{"compound": "monoclinic hafnium(IV) oxide", "system": "Br_O, 3-coordinate O site, mean O–Hf bond length 2.08 Å, spin-only moments 0 μB (charge +1) and 1 μB (charge 0)", "method": "DD-r2SCAN", "remark": "such values missed their lab check", "optical ionization energy (vertical) for electron detrapping from charge 0 [eV]": 1.90}